Simulation summary

O vacancy near the monoclinic-HfO2(001)/amorphous-SiO2 interface, 6.0 Å into the amorphous SiO2 from interface 1, total charge +1, reaction: Si-H-Si → Si-Si + H on a nearby anion by HSE06 + transition-state theory with a kT/h prefactor (remark: one path at one site in one model; not checked against measurements) => log10 kf (kf in s⁻¹, ZPE-corrected) at 125 °C -11.3, log10 kf (kf in s⁻¹, ZPE-corrected) at 400 °C -1.2, log10 of the ZPE-corrected reverse rate constant in s⁻¹ at 125 °C -3.3, log10 of the ZPE-corrected reverse rate constant in s⁻¹ at 400 °C 3.6
O vacancy near the amorphous Al2O3/amorphous InGaZnO4 interface, 1.2 Å into the amorphous Al2O3 from interface 1, total charge +1, reaction: H in the O vacancy → the vacancy + H on a nearby anion by HISS + transition-state theory with a kT/h prefactor (remark: one path at one site in one model; the reactants have a lower arrangement; not checked against measurements) => log10 kf (kf in s⁻¹, ZPE-corrected) at 125 °C -13.0, log10 kf (kf in s⁻¹, ZPE-corrected) at 400 °C -2.2